Computed values

Formula	Space group	Method	Net moment [μB per atom]
tetragonal ScInN	P4/nmm, #129	r2SCAN	0.00